Calculated properties

| Compound | Space group | Functional | Theoretical Eg^dir [eV] |
|---|---|---|---|
| SiGe | P-6m2 | DD-r2SCANH | 1.310 |